Computed values

trigonal Li2CuAs (space group P-3m1), point defect Cd_Li, substituted fraction x = 1/36 by DFT-r2SCAN => substitution energy 1.92 eV
tetragonal Mg4La5Ag (space group P4/mmm), point defect Li_Ag, substituted fraction x = 1/4 by DFT-PBEsol => substitution energy 0.71 eV
monoclinic ordered Si0.5Sn0.5 (space group C2), point defect Bi_Sn (site 3 of 5), substituted fraction x = 1/15 by DFT-r2SCAN (remark: doubtful) => substitution energy 0.91 eV
trigonal ordered ZnSe0.5Te0.5 (space group P3m1), point defect Cl_Te (site 3 of 4), substituted fraction x = 1/12 by SevenNet-0+D3(BJ) (machine-learned potential) => substitution energy -0.61 eV
cubic Rb2PoBr6 (space group Fm-3m), point defect Sb_Po, substituted fraction x = 1/4 by vdW-DF2 (remark: doubtful: it includes the strain energy of another functional's geometry) => substitution energy 0.10 eV
rhombohedral ordered Mg0.25Cd0.5Zn0.25Te (space group R3m), point defect Sb_Te (next to 1 Cd and 3 Zn), substituted fraction x = 1/16 by DFT-PBEsol => substitution energy 1.50 eV
monoclinic ordered Ga0.625Al0.375As0.75Sb0.25 (space group Pm), point defect Sn_Sb (next to 1 Al and 3 Ga), substituted fraction x = 1/4 by DFT-r2SCAN (remark: doubtful) => substitution energy 0.95 eV
monoclinic Ga5AlP4As2 (space group Pm), point defect Sb_P (site 1 of 4), substituted fraction x = 1/8 by WC (remark: doubtful: it includes the strain energy of another functional's geometry) => substitution energy 0.87 eV
orthorhombic KCd2F5 (space group Immm), point defect S_F (3-fold site), substituted fraction x = 1/20 by DFT-PBEsol => substitution energy 4.73 eV
Si2N2O (space group Cmc21), Cd substituting for Si, 1 in 16 by DFT-r2SCAN => substitution energy 9.12 eV
orthorhombic MgW2O6 (space group Pmn2_1), point defect S_O (site 1 of 4), substituted fraction x = 1/24 by N12 (remark: doubtful: it includes the strain energy of another functional's geometry) => substitution energy 3.57 eV
tetragonal Ca4PdAg (space group P4/mcc), point defect Ni_Pd, substituted fraction x = 1/4 by PET-OMat-S (machine-learned potential) => substitution energy 1.39 eV
Ca2SnO4 (space group Pbam), As substituting for O (4-fold site), 1 in 16 by DFT-HSE06 => substitution energy 6.41 eV
chalcopyrite ZnSnP2, point defect Y_Sn, substituted fraction x = 1/8 by DFT-PBEsol => substitution energy -0.50 eV
hexagonal Y2PtSi3 (space group P6/mmm), point defect Hf_Y (next to 12 Si), substituted fraction x = 1/8 by DFT-PBEsol (remark: doubtful) => substitution energy 1.33 eV
tetragonal SrAgTeF (space group P4/nmm), point defect P_Te, substituted fraction x = 1/8 by r2SCAN+D3(BJ)-ATM (remark: doubtful: it includes the strain energy of another functional's geometry) => substitution energy 1.55 eV